First-principles data

crystal & case & functional & remark & cluster binding energy per atom vs. separated adatoms on the surface (positive = bound) [eV] & per-atom energy with the bulk metal as zero [eV] \\
\hline
Mo_2/Si(100)-(2×1) with each dimer capped by one NH$_2$ and one H, all NH$_2$ groups lying along one side of the row & lowest-energy configuration found, surface reaction allowed & PBEsol & the same calculation in r2SCAN+rVV10 missed its lab check; may include a change of the surface itself; an atom lies within the surface; the lowest form lies wholly beneath the top layer; it reacts with the surface, and a lower structure may well be missing & 0.47 & 1.87 \\